DFT results

Calculations on SiH4 adsorbed on Co/Si-terminated CoSi(100) precovered with 3.4 CO per nm² (1.17 nm² cell) with rev-vdW-DF2 (remark: it may split as it lands) yield a nearest-neighbour Si_ads–Co_surf distance of 2.23 Å, a shortest Si(adsorbate)–Si(surface) bond length of 2.53 Å, a nearest-neighbour H_ads–Co_surf distance of 1.52 Å, a nearest-neighbour H_ads–Si_surf distance of 1.78 Å and a max. Si-H bond length (adsorbate) of 1.81 Å.